Q: What does PBEsol give for rock salt yttrium monosulfide (Fm-3m) (3 GPa)?
A: The density of states N(E) averaged over approximately E_F ± 0.2 eV is 0.423 states/eV per atom, the mean carrier speed at the Fermi energy is 9.277 10⁵ m/s and the melting temperature is 2934 K.
In the lab, YS (cubic, Fm-3m) at ambient pressure shows a melting point of 2311 K (column does not distinguish melting from decomposition).

Task: estimate the PBE result for ordered YSc0.5In0.5N2 (R3m) (biaxially strained by -4.5% in the (0001) plane).
Answer: lattice parameter along the a axis 3.235 Å, c-axis length 33.38 Å, volumetric mass density 6.484 g/cm³, average nearest-neighbour interatomic distance 2.308 Å, minimum first-shell distance around In 2.314 Å and longest In bond length in the first coordination shell 2.338 Å

Q: What does HSE06 give for SrCaPbTiO6 (I-4) (-1.5% biaxial strain in the (001) plane) (remark: doubtful: it includes the strain energy of another functional's geometry)?
A: The elastic strain energy is 5.734 meV per atom.

Q: What does rev-vdW-DF2 give for a nanosheet of ordered PbS0.25Se0.25Te0.5 (remark: doubtful)?
A: The E_vac − E_CBM is 4.27 eV.

Task: estimate the LDA result for Ba1 O2 Sn1 (P4mm).
Answer: m_e* 0.42 m_e

Q: What does r2SCAN+SOC give for Ge5 Si1 Sn6 (Cm)?
A: The density of states N(E) averaged over approximately E_F ± 0.4 eV is 0.057 states/eV per atom.

Q: What does PBE give for Al6 Ta1 W1 (C2/m)?
A: The average W-site bond length (12 nearest neighbors) is 2.796 Å.

Q: What does PBEsol give for Cd5 Se6 Zn1 (R3)?
A: The calculated bandgap energy is 0.60 eV.

Task: estimate the PET-MAD-S 1.6 (machine-learned potential) result for gallium(II) sulfide (Fm-3m) (remark: doubtful: it includes the strain energy of another functional's geometry).
Answer: total energy with respect to the R-3m structure 330.2 meV per atom

Task: estimate the SevenNet-0 (machine-learned potential) result for Cr1 N2 W1 (P-3m1).
Answer: enthalpy of formation -0.43 eV/atom

Task: estimate the rev-vdW-DF2 result for I2 Mo1 P2 V1 (P-6m2).
Answer: atomic volume 23.9 Å³ per atom

Q: What does PBEsol give for K1 La1 Si4 (Pmmm)?
A: The lattice parameter along the a axis is 3.913 Å, the cell length b is 4.407 Å, the c-axis length is 8.511 Å, the volumetric mass density is 3.285 g/cm³ and the average nearest-neighbour interatomic distance is 2.660 Å.

Q: What does PBE+U give for Eu1 F2 Hg2 O2 (P4/mbm)?
A: The atomic volume is 17.9 Å³ per atom.

Task: estimate the PBE+D3(BJ) result for ordered WS1.75Se0.25 (P3m1) (biaxially strained by +2.4% in the (0001) plane) (remark: without LO-TO splitting).
Answer: highest optical phonon frequency at Γ 423 cm^-1

Q: What does PBEsol give for a nanosheet of Mo3 S1 Se5 (in-plane strain: +1.5%, biaxial)?
A: The calculated bandgap energy is 1.35 eV.

Q: What does r2SCAN give for delafossite AgTaN2 (biaxially strained by +1% in the (0001) plane)?
A: The calculated bandgap energy is 1.21 eV.

Task: estimate the PET-OMat-S+D3(BJ) (machine-learned potential) result for ordered In0.5Ga0.5As0.25Sb0.75 (Cm) (biaxially strained by +1% in the (001) plane).
Answer: atomic volume 30.5 Å³ per atom

Q: What does revPBE give for Al1 In2 O4 Sc1 (P-3m1) (remark: doubtful)?
A: The C44 is 35.23 GPa, the Voigt-Reuss-Hill Poisson ratio ν_VRH is 0.281, the longitudinal sound velocity v_l (polycrystalline) is 5.939 km/s, the transverse wave speed c_T in a polycrystalline solid is 3.276 km/s and the θ_D^el is 453.3 K.

Task: estimate the MACE-MPA-0 (machine-learned potential) result for Lu1 O3 Sc1 (R3c).
Answer: ΔE relative to the R32 configuration -12.56 meV per atom

Q: What does PET-OMat-S (machine-learned potential) give for Mo2 Si6 Ta1 (C222)?
A: The atomic volume is 13.9 Å³ per atom.

Q: What does MACE-MPA-0 (machine-learned potential) give for silver sulphide (Cmcm) (biaxially strained by -0.5% in the (001) plane) (remark: doubtful: it relaxed to a cell whose proportions differ from the given one's by over 8%; without LO-TO splitting)?
A: The highest optical phonon frequency at Γ is 318 cm^-1.

Task: estimate the PBE+rVV10L result for a sheet of Bi2Te2Se (+0.75% biaxial strain in its plane).
Answer: ionization potential (IP) 5.54 eV

Q: What does LDA give for SiS2-type beryllium chloride (+1.5% uniaxial deformation along [001])?
A: The m_e* is 0.37 m_e.

Task: estimate the PBEsol result for Al1 Mo3 Nb3 Pt1 (Pmm2) (-1% uniaxial deformation along [100]).
Answer: longest Mo bond length in the first coordination shell 3.108 Å and mean lateral strain ε_lat 0.251 %

Task: estimate the SevenNet-l3i5 (machine-learned potential) result for Si8 Ta1 W3 (Pmmm).
Answer: atomic volume 13.9 Å³ per atom

Q: What does PET-OMat-S (machine-learned potential) give for Co1 Ni1 Si2 (Pmc21) (biaxially strained by -0.8% in the (001) plane)?
A: The elastic strain energy is 1.269 meV per atom and the half-trace of the in-plane stress tensor (compression negative) is -2.179 GPa.

Task: estimate the PBE result for ordered Zr0.5Ti0.5I4 (C2) (remark: doubtful).
Answer: m_e* 3.34 m_e

Q: What does MACE-MPA-0 (machine-learned potential) give for Ag1 Bi1 La1 Sb1 (P4/nmm)?
A: The atomic volume is 27.9 Å³ per atom.

Q: What does PBEsol give for CdZnS2 (P-4m2) (+1% uniaxial strain along [110])?
A: The hole effective mass (harmonic mean over directions) is 0.328 m_e, the elastic strain energy is 0.232 meV per atom and the applied uniaxial stress (σ > 0 for tension) is 0.345 GPa.

Task: estimate the PET-OMAD-S (machine-learned potential) result for Be5 Cd1 Se6 (P3m1).
Answer: enthalpy of formation -0.70 eV/atom

Q: What does PBE give for C5 Mo4 Ti4 (Cm) (biaxially strained by -1% in the (010) plane)?
A: The lattice parameter along the a axis is 10.30 Å, the cell length b is 6.135 Å, the c-axis length is 5.990 Å, the volumetric mass density is 6.793 g/cm³, the average nearest-neighbour interatomic distance is 2.089 Å and the minimum first-shell distance around C is 2.074 Å.

Q: What does GFN1-xTB (tight binding) give for ordered Sn0.25Si0.25Ge0.5 (P3m1) (+1.2% uniaxial deformation along [1-100])?
A: The atomic volume is 25.6 Å³ per atom.